First-principles data

Q: What does rev-vdW-DF2 give for the band of the antisymmetric Hf-Cl stretch of Cl bonded to Hf (2 modes per cell) at the reacting site after the step O-H* + HfCl4 → O-HfCl3* + HCl on α-quartz SiO2(0001) with 9.7 geminal silanols per nm² (1.4 nm² cell) (remark: not checked against measurements; the product may have lower forms; less sure, as it couples to atoms that were held)?
A: The infrared band strength per cell for out-of-plane polarisation is 10 km/mol.